First-principles data

Task: estimate the HSE result for a Ga-on-Al substitution (Ga_Al) in sapphire (aluminum oxide) (charge -1, spin 1/2, about C3 symmetry, nucleus: Al with 6 O at 1.85 to 1.99 Å, 3.37 Å from the atom with the most spin, mean of 3 alike) (remark: this charge is never the stable one; the isotropic part lacks core polarization).
Answer: a_iso(²⁷Al) 6.00 MHz and b(²⁷Al) = (A_∥ − A_iso)/2 0.54 MHz

Q: What does DD-PBE0 on HSE06 geometries give for a B-on-Al substitution (B_Al) in 2H-aluminum nitride (charge +1, spin 1/2, about Cs symmetry, nucleus: Al with 4 N at 1.87 to 1.90 Å, 1.9 Å from the atom with the most spin) (remark: the isotropic part lacks core polarization)?
A: The a_iso(²⁷Al) is -24.7 MHz and the b(²⁷Al) = (A_∥ − A_iso)/2 is 1.38 MHz.